Computed values

compound  space group  case  theory  result
In$_2$Ga$_2$O$_3$(AsO$_4$)$_2$  #150  -  r2SCAN+rVV10  shear modulus 48 GPa; Young's modulus 123 GPa
NaLiLa4Co2O12  P21/c  -  hybrid DFT (HSE06)  calculated band gap 1.89 eV
WSi  #129  (001) surface plane  RPBE  adsorption energy of whole CO in RPBE -0.46 eV
Sr$_3$Al$_2$Si$_3$O$_{12}$  #230  -  DFT (r2SCAN)  formation energy -3.21 eV/atom
Sr$_6$CrTi$_5$IrV$_{11}$O$_{48}$  #1  -  DFT (r2SCAN)  formation energy -2.84 eV/atom
Li$_7$MgGa$_3$Al$_4$O$_{15}$  #12  -  DFT (r2SCAN)  formation energy -2.64 eV/atom
Y$_7$TiGeW$_7$O$_{32}$  #1  -  r2SCAN+U  shear modulus 68 GPa; Young's modulus 175 GPa
CoFeV5N7  P3m1  neutral N vacancy  DFT (r2SCAN)  change of the net moment by a vacancy 2.11 μB